Computed values

When CrTiN₂ (space group P4/mmm) is calculated with DFT-PBE, the volume per atom is 9.3 Å³ per atom.
When Li2Pb (space group Fd-3m) is calculated with DFT-PBE, the volume per atom is 21.2 Å³ per atom.
We ran DFT-PBE on CoMnCs₂I₆ (space group P3̄m1) and found that its volume per atom is 40.9 Å³ per atom.
When TiSiC₂ (space group P6₃mc) (-2% (0001) biaxial strain) is calculated with DFT-PBE, the volume per atom is 11.5 Å³ per atom.
When Sn₂CGe (space group Pm) (at 3 gigapascals) is calculated with MACE-MPA-0 (machine-learned potential), the volume per atom is 19.2 Å³ per atom.
We ran DFT-PBEsol on Pb2MoWO8 (space group I-4) (-2% uniaxial strain along [110]) and found that its volume per atom is 14.7 Å³ per atom.
We ran MACE-MPA-0 (machine-learned potential) on Nb₂ZrHfO₈ (space group Pm) (ε_[001] = +1.5%, uniaxial) and found that its volume per atom is 11.4 Å³ per atom.
We ran DFT-PBEsol on Ti₃SrBa₂O₉ (space group Cm) (+2.25% (001) biaxial strain) and found that its volume per atom is 12.8 Å³ per atom.